Simulation summary

Compound  Symmetry  System  Method  Remark  Result
BiTeSe4  #10  two-dimensional (2D) nanosheet, 1-layer  mTASK  -  electron work function 5.7 eV
CoPtF6  #148  (10-10) surface, 4.3 Å thick  DFT (r2SCAN)  -  mean nearest-neighbour distance 1.868 angstrom; slab thickness between the outermost nuclei 4.424 angstrom; minimum distance between any two atoms 1.722 angstrom
Li5NBr2  Immm  (010) surface, 14.9 Å film  optB88-vdW  doubtful: it includes the strain energy of another functional's geometry  surface energy per unit area 0.5 J m-2
Fe2CoPt2Ni3  #99  -  DFT (r2SCAN)  -  DOS within ~0.4 eV of EF 0.643 states/eV per atom; spin polarization around the Fermi energy -51.97 %; highest spin magnetic moment among all atomic sites 3.229 μB
ZrTiGe  #139  -  DFT-PBEsol  -  DOS within ~0.4 eV of EF 0.919 states/eV per atom
Sc2AuAg3  P4mm  -  r²SCAN+SOC  -  DOS within ~0.4 eV of EF 0.350 states/eV per atom
Y2AgNi3Ge4  C222  Al substituting for Ge (site 2 of 3), 1 in 12  PET-OMat-S (machine-learned potential)  -  ΔE_sub -0.2 eV
TaNbW4  #164  (10-10) surface, 11.7 Å thick  r²SCAN+SOC  -  electron work function 4.2 eV